Calculated properties

[GGA-PBEsol] L10 NiFe in P4/mmm, shear strain of +3.38% between the [100] and [001] directions: average nearest-neighbor distance ⟨d_NN⟩ = 2.453 Å, shortest Ni–X distance (X in the first shell) = 2.453 Å, longest center-to-vertex distance in the Ni coordination polyhedron = 2.513 Å
[r2SCAN+D3(BJ)] HgTcF6 in C2/m, +2.25% shear strain between [001] and [010]: average nearest-neighbor distance ⟨d_NN⟩ = 1.962 Å, shortest F–X distance (X in the first shell) = 1.855 Å, longest center-to-vertex distance in the F coordination polyhedron = 1.947 Å
[GGA-PBEsol] Co-Pt compound CoPt₂ in Immm, ↑↑↓↓ spin order: average nearest-neighbor distance ⟨d_NN⟩ = 2.641 Å
[r2SCAN+D3(BJ)] SrPtCl6 in R-3m, on the lattice of SrPtBr6: average nearest-neighbor distance ⟨d_NN⟩ = 2.431 Å, mean first-shell distance at the Cl site = 2.346 Å
[r²SCAN] Sr2Rh2GeSi in P4mm, -3% biaxial strain in the (001) plane, other dimensions held: average nearest-neighbor distance ⟨d_NN⟩ = 2.637 Å, shortest Rh–X distance (X in the first shell) = 2.338 Å, longest center-to-vertex distance in the Rh coordination polyhedron = 2.438 Å
[r²SCAN] HfCuSiAs in P4/nmm, shear strain of +0.75% between the [001] and [100] directions: average nearest-neighbor distance ⟨d_NN⟩ = 2.572 Å, shortest Cu–X distance (X in the first shell) = 2.498 Å, longest center-to-vertex distance in the Cu coordination polyhedron = 2.567 Å
[GGA-PBEsol] CsCl-type ErZn, at the lattice parameters of YZn: average nearest-neighbor distance ⟨d_NN⟩ = 3.050 Å, average distance from the Er site to its 8 nearest neighbors = 3.050 Å
[HSE] cadmium mercury sulfide (CdHgS₂) in R3m, +1.5% equibiaxial strain in (101̄0), other strain components zero: average nearest-neighbor distance ⟨d_NN⟩ = 2.577 Å, shortest S–X distance (X in the first shell) = 2.570 Å, longest center-to-vertex distance in the S coordination polyhedron = 2.589 Å
[r²SCAN] Hf-Rh-Ga compound Hf₆RhGa₂ in P6̄2m, at the lattice parameters of Hf₆RhSn₂: average nearest-neighbor distance ⟨d_NN⟩ = 2.839 Å, average distance from the Ga site to its 9 nearest neighbors = 2.984 Å
[HSE06+D3] C5FeO5 in C2/c, +2.4% biaxial strain in the (100) plane, other dimensions held: average nearest-neighbor distance ⟨d_NN⟩ = 1.203 Å, shortest C–X distance (X in the first shell) = 1.141 Å, longest center-to-vertex distance in the C coordination polyhedron = 1.147 Å
[HSE] LuSbO₄ in I4₁/amd (remark: doubtful: two programs disagree under PBEsol): average nearest-neighbor distance ⟨d_NN⟩ = 1.935 Å, average distance from the Sb site to its 4 nearest neighbors = 1.871 Å
[HSE] BiNbO4 in Cmc21, +1.5% biaxial strain in the (001) plane, other dimensions held: average nearest-neighbor distance ⟨d_NN⟩ = 2.003 Å, shortest O–X distance (X in the first shell) = 1.832 Å, longest center-to-vertex distance in the O coordination polyhedron = 2.329 Å
[r²SCAN] HfZr2NiSi4 in Pm, -2.25% biaxial strain in the (010) plane, other dimensions held: average nearest-neighbor distance ⟨d_NN⟩ = 2.452 Å, shortest Si–X distance (X in the first shell) = 2.244 Å, longest center-to-vertex distance in the Si coordination polyhedron = 3.114 Å
[GGA-PBEsol] BaLaZnNbO6 in P1, -3% uniaxial strain along [001], other dimensions held: average nearest-neighbor distance ⟨d_NN⟩ = 2.082 Å, shortest Ba–X distance (X in the first shell) = 2.588 Å, longest center-to-vertex distance in the Ba coordination polyhedron = 3.112 Å
[GGA-PBEsol] cubic perovskite BaBiO₃, under 4.5 GPa pressure (remark: doubtful: the cells may differ in a second way, such as a distortion that only some of them made, so their differences needn't come from the stated change): average nearest-neighbor distance ⟨d_NN⟩ = 2.330 Å, shortest Bi–X distance (X in the first shell) = 2.148 Å, longest center-to-vertex distance in the Bi coordination polyhedron = 2.164 Å
[r²SCAN] Ag2Cu4Pt in Imm2, +3.6% uniaxial strain along [100], other dimensions held: average nearest-neighbor distance ⟨d_NN⟩ = 2.591 Å, shortest Ag–X distance (X in the first shell) = 2.658 Å, longest center-to-vertex distance in the Ag coordination polyhedron = 2.916 Å
[HSE] rubidium sodium phosphide (RbNa₂P) in R3m, at the lattice parameters of CsNa₂P: average nearest-neighbor distance ⟨d_NN⟩ = 3.044 Å, average distance from the Rb site to its 11 nearest neighbors = 3.941 Å
[r²SCAN] SrCaPd₂CuGe₃ in P1, +2% [001] uniaxial strain, lateral dimensions fixed: average nearest-neighbor distance ⟨d_NN⟩ = 2.656 Å, shortest Cu–X distance (X in the first shell) = 2.404 Å, longest center-to-vertex distance in the Cu coordination polyhedron = 2.449 Å
[r²SCAN] Rh-Ni-Pd compound RhNi₃Pd₂ in P4/mmm, at the lattice parameters of RhPt₃Pd₂: average nearest-neighbor distance ⟨d_NN⟩ = 2.727 Å, average distance from the Ni site to its 12 nearest neighbors = 2.764 Å
[r²SCAN] W-Mo compound W₅Mo₇ in P2/m, +2% equibiaxial strain in (001), other strain components zero: average nearest-neighbor distance ⟨d_NN⟩ = 2.743 Å, shortest Mo–X distance (X in the first shell) = 2.741 Å, longest center-to-vertex distance in the Mo coordination polyhedron = 2.795 Å
[r²SCAN] strontium palladium tin phosphide (SrPd₂SnP) in I4mm, at the lattice parameters of SrPd₂GeP: average nearest-neighbor distance ⟨d_NN⟩ = 2.576 Å, average distance from the Sn site to its 5 nearest neighbors = 2.590 Å
[GGA-PBEsol] La-Ni-Pb compound LaNi₄Pb in Cmmm, at the lattice parameters of LaNi₄Ge: average nearest-neighbor distance ⟨d_NN⟩ = 2.441 Å, average distance from the Pb site to its 8 nearest neighbors = 2.517 Å
[r²SCAN] Au8In in I4/mmm, on the lattice of Pd8In: average nearest-neighbor distance ⟨d_NN⟩ = 2.789 Å, average distance from the Au site to its 12 nearest neighbors = 2.794 Å
[HSE] chalcopyrite ZnSiAs₂, +3.6% [001] uniaxial strain, lateral dimensions fixed: average nearest-neighbor distance ⟨d_NN⟩ = 2.416 Å, shortest Zn–X distance (X in the first shell) = 2.492 Å, longest center-to-vertex distance in the Zn coordination polyhedron = 2.492 Å
[r²SCAN] Y-Pd-Zn compound Y₃PdZn₂ in P4/mmm, +2.4% [001] uniaxial strain, lateral dimensions fixed: average nearest-neighbor distance ⟨d_NN⟩ = 3.069 Å, shortest Zn–X distance (X in the first shell) = 3.083 Å, longest center-to-vertex distance in the Zn coordination polyhedron = 3.622 Å
[GGA-PBEsol] Au-Pb-Bi compound Au₆PbBi in Pmm2, at the lattice parameters of Au₆GaBi: average nearest-neighbor distance ⟨d_NN⟩ = 2.778 Å, average distance from the Pb site to its 12 nearest neighbors = 3.049 Å
[r²SCAN] Zn-Al compound ZnAl₅ in Cmmm, at the lattice parameters of ZnGa₅: average nearest-neighbor distance ⟨d_NN⟩ = 2.807 Å, average distance from the Al site to its 12 nearest neighbors = 2.904 Å
[r²SCAN] niobium molybdenum chromium nitride (NbMoCr₂N₂) in P4mm, -1.5% equibiaxial strain in (001), other strain components zero: average nearest-neighbor distance ⟨d_NN⟩ = 2.053 Å, shortest N–X distance (X in the first shell) = 1.984 Å, longest center-to-vertex distance in the N coordination polyhedron = 2.311 Å
[r²SCAN] W-Cu compound WCu₈ in I4/mmm: average nearest-neighbor distance ⟨d_NN⟩ = 2.469 Å, a-axis length = 9.062 Å, cell length c = 2.650 Å, average distance from the Cu site to its 12 nearest neighbors = 2.609 Å
[r²SCAN] Y2C electride in R-3m, +5.4% shear strain between [0001] and [11-20]: average nearest-neighbor distance ⟨d_NN⟩ = 2.480 Å, shortest Y–X distance (X in the first shell) = 2.480 Å, longest center-to-vertex distance in the Y coordination polyhedron = 2.493 Å
[r²SCAN] barium nickel oxide (Ba₃NiO₄) in R3̄c, +2% [0001] uniaxial strain, lateral dimensions fixed: average nearest-neighbor distance ⟨d_NN⟩ = 2.284 Å, shortest Ba–X distance (X in the first shell) = 2.747 Å, longest center-to-vertex distance in the Ba coordination polyhedron = 2.925 Å
[r²SCAN] hafnium iron silicide (Hf₂FeSi) in I4̄m2: average nearest-neighbor distance ⟨d_NN⟩ = 2.516 Å, a-axis length = 3.650 Å, cell length c = 19.86 Å, min. NN distance for Fe = 2.360 Å